First-principles data

- ordered GeBiIn0.5Ga0.5Se4, 2D sheet: PBE (remark: doubtful: the cell and its end members may not have kept one structure) ΔE_mix vs. isostructural 2D GeBiInSe4 and 2D GeBiGaSe4 3.830 meV per atom